First-principles data

formula  symmetry  system  method  remark  result
HCdOCl  P6_3mc, #186  Br dopant on a Cl site, 1 in 8  PBEsol  doubtful: it includes the strain energy of another functional's geometry  ΔE_sub 0.33 eV
ZrTiGe2Si2  F222, #22  (110) facet, 4.4 Å film  PBEsol  -  work function φ 3.84 eV